Computed values

## magnesium gallium selenide (space group R-3m), element: Se
r2SCAN, initial state alone results
mean initial-state E_B(Se 3d5/2): 52.93 eV
maximum Se 3d5/2 BE difference between sites (initial-state estimate): 1.42 eV